Task: estimate the r2SCAN+rVV10 shifted to the HSE06 gap result for C₁₂H₁₃N₃ in P-1.
Answer: 589 nm refractive index along an indicatrix axis inclined at 5° to a 1.55, refractive index at 589 nm for light polarized at 27° to b 1.93 and 589 nm refractive index for polarization 30° off the c-axis 2.24

Task: estimate the r2SCAN+rVV10 result for K₃LiCe₃S₈ in R-3m.
Answer: ΔE(VB1–VB2) 0.05 eV